GdScTe2 (space group R-3m), +1.6% uniaxial strain along [1-100], other dimensions held by DFT-PBE => mean Fermi velocity 2.909 10⁵ m/s, largest spin moment on one atom 6.836 μB
WMoSe$_2$Te$_2$ (space group P$\bar{6}$m2), (0001) in-plane biaxial strain of +1% by GLLB-SC => mean electron effective mass 0.44 electron masses
TaVO$_5$ (space group Pmn2$_1$), (010) in-plane biaxial strain of +1.6% by WC => energy relative to the unstrained cell 6.721 meV/atom, mean in-plane stress, positive in tension 4.941 GPa
SrCaHfTiO$_6$ (space group F$\bar{4}$3m) by WC (remark: doubtful: it includes the strain energy of another functional's geometry) => formation energy -3.40 eV per atom